Simulation summary

FrCsMnF5 (space group Pmmm), using the FrRbMnF5 cell parameters | hybrid DFT (HSE06) | isotropic aggregate VS: 1.656 km/s | elastic-constant Debye temperature TD: 197.8 K
CdMnSi (space group P4/nmm), using the MgMnSi cell parameters | DFT (r2SCAN) | isotropic aggregate VS: 2.505 km/s | elastic-constant Debye temperature TD: 329.1 K
RhIn2 (space group Fmmm) | DFT (PBEsol) (remark: doubtful: it relaxed to a cell whose proportions differ from the given one's by over 8%) | isotropic aggregate VS: 2.182 km/s | elastic-constant Debye temperature TD: 264.8 K
CoNi2Al3 (space group P4/mmm), using the CoNi2Ga3 cell parameters | DFT (PBEsol) | isotropic aggregate VS: 3.779 km/s | elastic-constant Debye temperature TD: 551.8 K